Simulation summary

Within DFT-LDA, a neutral C vacancy (next to 3 Si) in Sn2Si4C3Ge3 (P1) (24-atom cell) is found to have a density of states within about 0.4 eV of the Fermi level of 0.199 states/eV per atom.
Within PBEsol+SOC, GdTlTe2 (R-3m) is found to have a largest spin moment on one atom of 6.713 μB and a largest orbital moment on one atom, in size of 0.108 μB.
N substituting for C in Si5C (Cmc21) (1 in 6) was studied in r2SCAN meta-GGA, where its density of states within about 0.4 eV of the Fermi level equals 0.098 states/eV per atom.
Within MS-PBEl, tetragonal Cd$_{2}$Nb$_{2}$Ta (I4/mmm) is found to have a density of states within about 0.4 eV of the Fermi level of 0.631 states/eV per atom.
Within DFT (PBEsol), a (101) slab of tetragonal Ta$_{2}$La$_{3}$N$_{6}$ (I4/mmm) (7.9-Å-thick slab) is found to have a density of states within about 0.2 eV of the Fermi level of 0.188 states/eV per atom.
Within HSE12s, neutral antisite Ag on the Zn sublattice ($\mathrm{Ag_{Zn}}$) (site 2 of 4) in trigonal Ga$_{4}$Zn$_{7}$Ag (P$\bar{3}$m1) (calculated in a cell of 48 atoms) is found to have a density of states within about 0.4 eV of the Fermi level of 0.286 states/eV per atom.
Within HSE06 hybrid DFT, monoclinic AuKRbSb (P2$_{1}$/m) is found to have a calculated widest gap near the Fermi level of 1.434 eV and a calculated gap between filled and empty levels of 1.434 eV.
Within AM05, a (100) slab of tetragonal VCs$_{2}$OF$_{5}$ (I4mm) (12.4-Å-thick slab) is found to have a surface energy of 0.13 J/m².
orthorhombic ordered Ba$_{1.5}$Ca$_{0.5}$CoNaN (Fmmm) was studied in DFT (PBEsol), where its volume equals 22.9 Å³ per atom.
A (100) slab of monoclinic InTi$_{3}$N (C2/m) (8.9-Å-thick slab) was studied in r2SCAN meta-GGA, where its work function equals 3.92 eV.
Within DFT-LDA, Ga substituting for Sn in Ca4SnP (P4/mmm) (1 in 4) is found to have a density of states within about 0.4 eV of the Fermi level of 0.475 states/eV per atom.
A neutral H interstitial in MgTa2N4 (Cmcm) (42-atom cell, from the pure elements) was studied in r2SCAN+D3(BJ), where its formation energy equals 0.06 eV.
tetragonal AuNi5Te8 (I-4m2) was studied in HSE06 hybrid DFT, where its density of states within about 0.4 eV of the Fermi level equals 0.465 states/eV per atom.
A neutral Ni-on-Co antisite (next to 4 Ni and 8 Pt) in Co3Pt4Ni (I4/mmm) (32-atom cell) was studied in SOGGA, where its density of states within about 0.4 eV of the Fermi level equals 1.252 states/eV per atom, its spin polarisation near the Fermi level equals -50.92 %, its net spin moment of the cell equals 30.9 μB and its largest spin moment on one atom equals 1.952 μB.
Within r2SCAN meta-GGA, a neutral Ti-on-Al antisite in TiAl3 (P63/mmc) (48-atom cell, Ti-rich) is found to have a formation energy of -0.61 eV.
Within HSE06 hybrid DFT, a neutral Au vacancy (site 2 of 3) in Pd6Au5Al (Immm) (24-atom cell) is found to have a density of states within about 0.4 eV of the Fermi level of 0.248 states/eV per atom.